Simulation summary

Compound	System	Theory	Remark	Log10 of the rate constant in s⁻¹ (200 °C)	Log10 of the rate constant in s⁻¹ (300 °C)	Log10 of the rate constant in s⁻¹ (400 °C)
outward diffusion of B at the Al/Sc-terminated Al3Sc(111) surface	1.1 B atoms/nm², from its most stable site 2.15 to 4.3 Å deep to that up to 2.15 Å deep	BEEF-vdW + harmonic transition-state theory on rescaled rev-vdW-DF2 geometries and vibrations	not checked against measurements; a host atom moved far off its site	-2.2	0.4	2.2